Calculations on an extra Sr atom in amorphous AlN (charge +2, Fermi level at mid-gap, mean over cells' lowest sites) with PBEsol on r2SCAN geometries (remark: not checked against measurements; a learned potential made the glass; the glass settled further in some cells) yield a solution energy referenced to bulk Sr of -0.43 eV and a solution energy relative to a free Sr atom of -2.24 eV.